Crystal  Symmetry  Case  Theory  Ionization potential [eV]
RuSbAs  P2$_{1}$/c  (110) face, 12.4 Å thick  HSE  4.94